Computed values

According to GGA-PBE, trigonal ZnMgO<sub>2</sub> [P3m1, No. 156] (biaxial ε<sub>∥</sub> = -3%, (0001) plane) has a strain energy of 14.05 meV/atom and an avg. in-plane stress (+ = tension) of -6.325 GPa.

At the SevenNet-l3i5 (machine-learned potential) level, Zn3TeO6 [R3] (-2.4% biaxial strain in the (0001) plane) shows a strain energy of 12.69 meV/atom and an avg. in-plane stress (+ = tension) of -7.667 GPa.

According to GFN1-xTB (tight binding), In4AlGa3P6As2 [Pm] (-2.4% biaxial strain in the (001) plane, other dimensions held) has a strain energy of 13.81 meV/atom and an avg. in-plane stress (+ = tension) of -4.011 GPa.

At the MACE-MPA-0 (machine-learned potential) level, CoFe [Cmm2] (+3% biaxial strain in the (010) plane) shows a strain energy of 23.17 meV/atom and an avg. in-plane stress (+ = tension) of 9.916 GPa.

At the GGA-PBEsol level, CuPt-ordered In<sub>2</sub>AsSb (biaxial ε<sub>∥</sub> = -0.5%, (10-10) plane) shows a strain energy of 0.431 meV/atom and an avg. in-plane stress (+ = tension) of -0.437 GPa.

At the GFN1-xTB (tight binding) level, InP (indium monophosphide) (biaxial ε<sub>∥</sub> = -2%, (001) plane) shows a strain energy of 5.289 meV/atom and an avg. in-plane stress (+ = tension) of -1.621 GPa.

At the PET-OMat-S (machine-learned potential) level, monoclinic ZnMgSe<sub>2</sub> [Cm, No. 8] (+1.2% uniaxial deformation along [001]) shows a strain energy of 0.628 meV/atom and an applied uniaxial stress (σ > 0 for tension) of 0.670 GPa.

According to MACE-MPA-0 (machine-learned potential), tetragonal NbP (niobium monophosphide) [I4<sub>1</sub>md, No. 109] (biaxial ε<sub>∥</sub> = -1%, (001) plane) has a strain energy of 4.012 meV/atom and an avg. in-plane stress (+ = tension) of -4.212 GPa.

At the GFN1-xTB (tight binding) level, diamond (carbon) (biaxial ε<sub>∥</sub> = +2%, (001) plane) shows a strain energy of 16.08 meV/atom and an avg. in-plane stress (+ = tension) of 22.50 GPa.

At the PET-OMat-S+D3(BJ) (machine-learned potential) level, In2Ga2AsSb3 [Cm] (+1% biaxial strain in the (001) plane) shows a strain energy of 1.554 meV/atom and an avg. in-plane stress (+ = tension) of 0.798 GPa.

At the SevenNet-0+D3(BJ) (machine-learned potential) level, rhombohedral Sn<sub>2</sub>CdMgO<sub>6</sub> [R3, No. 146] (biaxial ε<sub>∥</sub> = -0.5%, (0001) plane) shows a strain energy of 0.562 meV/atom and an avg. in-plane stress (+ = tension) of -1.465 GPa.

According to rev-vdW-DF2, trigonal MoWSeTe<sub>3</sub> [P3m1, No. 156] (biaxial ε<sub>∥</sub> = -2.25%, (0001) plane) (remark: doubtful) has a strain energy of 13.56 meV/atom.

At the SevenNet-0 (machine-learned potential) level, cubic Ni<sub>7</sub>Hf<sub>4</sub>Ge<sub>6</sub> [Im-3m, No. 229] (biaxially strained by +4.5% in the (001) plane, cell otherwise fixed) shows a strain energy of 54.79 meV/atom and an avg. in-plane stress (+ = tension) of 12.53 GPa.

According to PET-MAD-S 1.6 (machine-learned potential), a 2D sheet of InS (indium(II) sulfide) (+0.8% in-plane uniaxial strain perpendicular to the shortest lattice vector) has a strain energy of 0.381 meV/atom and a uniaxial stress (tension positive) of 0.458 N/m.

At the r²SCAN level, tetragonal WO<sub>3</sub> (tungstic oxide) [P4/nmm, No. 129] (biaxially strained by -3% in the (001) plane, cell otherwise fixed) shows a strain energy of 46.77 meV/atom and an avg. in-plane stress (+ = tension) of -18.01 GPa.

According to MACE-MPA-0 (machine-learned potential), orthorhombic VTiO<sub>4</sub> [Pnc2, No. 30] (biaxially strained by -3.6% in the (100) plane, cell otherwise fixed) has a strain energy of 38.93 meV/atom and an avg. in-plane stress (+ = tension) of -17.93 GPa.

According to rigid-ion Morse (force field), rutile germanium oxide (biaxial ε<sub>∥</sub> = +0.5%, (001) plane) has a strain energy of 0.721 meV/atom and an avg. in-plane stress (+ = tension) of 2.429 GPa.

At the GGA-PBEsol level, rhombohedral NbTiHf<sub>2</sub>N<sub>4</sub> [R3m, No. 160] (biaxial ε<sub>∥</sub> = -2%, (0001) plane) (remark: doubtful) shows a strain energy of 13.60 meV/atom.

According to MACE-MPA-0 (machine-learned potential), trigonal Ti<sub>3</sub>CN<sub>2</sub> [P-3m1, No. 164] (biaxial ε<sub>∥</sub> = -0.8%, (0001) plane) has a strain energy of 2.227 meV/atom and an avg. in-plane stress (+ = tension) of -4.633 GPa.

At the rigid-ion Morse (force field) level, rhombohedral Zn<sub>4</sub>MgO<sub>5</sub> [R3m, No. 160] (biaxial ε<sub>∥</sub> = -0.75%, (0001) plane) shows a strain energy of 1.022 meV/atom and an avg. in-plane stress (+ = tension) of -1.879 GPa.

According to LDA, trigonal In<sub>4</sub>Se<sub>3</sub>S [P3m1, No. 156] (biaxial ε<sub>∥</sub> = -2%, (0001) plane) has a strain energy of 6.229 meV/atom and an avg. in-plane stress (+ = tension) of -1.873 GPa.

At the MACE-MPA-0 (machine-learned potential) level, monoclinic Ni<sub>2</sub>PdPtGe<sub>4</sub> [Pm, No. 6] (biaxial ε<sub>∥</sub> = +2.25%, (001) plane) shows a strain energy of 7.700 meV/atom and an avg. in-plane stress (+ = tension) of 3.481 GPa.

At the PET-OMAD-S (machine-learned potential) level, Ta3VC4 [P21/m] (+2% biaxial strain in the (001) plane, other dimensions held) shows a strain energy of 16.85 meV/atom and an avg. in-plane stress (+ = tension) of 12.46 GPa.

At the PET-MAD-S 1.6 (machine-learned potential) level, rhombohedral SnCdF<sub>6</sub> [R-3, No. 148] (biaxial ε<sub>∥</sub> = +4.5%, (0001) plane) (remark: doubtful: it relaxed to a cell whose proportions differ from the given one's by over 8%) shows a strain energy of 2.781 meV/atom and an avg. in-plane stress (+ = tension) of 0.542 GPa.

According to PET-OMAD-S (machine-learned potential), monoclinic PtTiSi<sub>2</sub> [Pm, No. 6] (+3% axial strain along [100] at fixed cross-section) has a strain energy of 9.366 meV/atom and an applied uniaxial stress (σ > 0 for tension) of 6.415 GPa.

At the GGA-PBEsol level, GaAl3O6 [R3] (-2% uniaxial strain along [11-20]) shows a strain energy of 4.228 meV/atom and an applied uniaxial stress (σ > 0 for tension) of -7.358 GPa.

According to GGA-PBE, monoclinic SiO<sub>2</sub> (silicon(IV) oxide) [Cc, No. 9] (+1% uniaxial deformation along [010]) has a strain energy of 0.110 meV/atom and an applied uniaxial stress (σ > 0 for tension) of 0.430 GPa.

According to PET-OMAD-S (machine-learned potential), CdSn2O3 [C2/m] (-1.2% uniaxial strain along [010]) has a strain energy of 1.105 meV/atom and an applied uniaxial stress (σ > 0 for tension) of -1.696 GPa.

According to optB88-vdW, hexagonal boron nitride (shear strain of +0.75% between the [11-20] and [1-100] directions) has a strain energy of 0.530 meV/atom and a stress in shear of 2.551 GPa.

At the AM05 level, cubic Ag<sub>3</sub>Ta [Pm-3m, No. 221] (+3% axial strain along [111] at fixed cross-section) (remark: doubtful) shows a strain energy of 10.35 meV/atom.

According to PBE+D3, zincblende SnSi (biaxially strained by -4.5% in the (111) plane, cell otherwise fixed) has a strain energy of 56.16 meV/atom and an avg. in-plane stress (+ = tension) of -7.918 GPa.

According to PET-OMAD-S (machine-learned potential), SiGe2N4 [P21/m] (+1.5% biaxial strain in the (001) plane) has a strain energy of 5.999 meV/atom and an avg. in-plane stress (+ = tension) of 5.370 GPa.